| Formula | System | Functional | Remark | log10 of the backward rate constant in s⁻¹, including ZPE correction, at 125 °C | log10 of the backward rate constant in s⁻¹, including ZPE correction, at 400 °C |
|---|---|---|---|---|---|
| near-interface O vacancy in the La-doped HfO2/SiO2/Si(001) gate stack | 0.3 Å into the amorphous SiO2 from interface 3, the second interface of SiO2 with HfO2, total charge 0, reaction: the O vacancy + H2 → 2 H on its cations | HSE06 + transition-state theory with a kT/h prefactor | one path at one site in one model; not checked against measurements | -3.5 | 3.4 |